DFT results

DFT (PBEsol) predicts that CuGaSe2 (CGSe) (No. 166) has a lowest Γ-point phonon frequency excluding acoustic modes (imaginary reported as negative) of 59.03 cm-1. DFT (PBEsol) gives Al2GaPSb2 (No. 8) a lowest Γ-point phonon frequency excluding acoustic modes (imaginary reported as negative) of 59.08 cm-1, an isotropic average of the lattice thermal conductivity tensor at 300 K of 21.11 W/mK and an isotropic average of the lattice thermal conductivity tensor at 300 K in the absence of isotopic disorder of 21.51 W/mK.